Calculated properties

Σ19 (331)[1-10] symmetric tilt grain boundary in fcc Ag; r2SCAN (remark: this method missed its lab check); grain boundary energy: 0.492 J m-2; area-normalised excess volume: 0.28 Å